When cubic Ga4Sb3N (space group #221) is calculated with PBEsol, the bulk modulus K is 73 GPa.
We ran MACE-MPA-0 (machine-learned potential) on orthorhombic Cu3Mo13 intermetallic (space group #38) and found that its bulk modulus K is 226 GPa.
When orthorhombic ZrRhPdPt intermetallic (space group #47) is calculated with PET-OMat-S (machine-learned potential), the bulk modulus K is 195 GPa.
When tetragonal Ni4Zn3 intermetallic (space group #139) is calculated with PET-OMat-S (machine-learned potential), the bulk modulus K is 138 GPa.
When orthorhombic TiPt3Au2 intermetallic (space group #65) is calculated with EAM (force field), the bulk modulus K is 193 GPa.
When Hf2CBi (space group P63/mmc) is calculated with PBEsol, the bulk modulus K is 140 GPa.
When orthorhombic Cs2PtBi2 intermetallic (space group #63) is calculated with PET-OMat-S (machine-learned potential), the bulk modulus K is 14 GPa.
When trigonal titanium palladium oxide (TiPd2O6) (space group #162) (keeping the ZrPd2O6 lattice) is calculated with vdW-DF, the bulk modulus K is 123 GPa.